Calculated properties

Task: estimate the r2SCAN result for trigonal Zr2Pd4ZnAl (space group P-3m1).
Answer: volume-specific absorption cross-section σ_abs/V of a small sphere in H₂O (400–700 nm) 15 μm²/μm³ and volume-specific absorption cross-section σ_abs/V of a small sphere in H₂O (700–1350 nm) 8.5 μm²/μm³

Task: estimate the r2SCAN result for orthorhombic ScNb2B4 (space group Immm).
Answer: volume-specific absorption cross-section σ_abs/V of a small sphere in H₂O (400–700 nm) 12 μm²/μm³ and volume-specific absorption cross-section σ_abs/V of a small sphere in H₂O (700–1350 nm) 5.8 μm²/μm³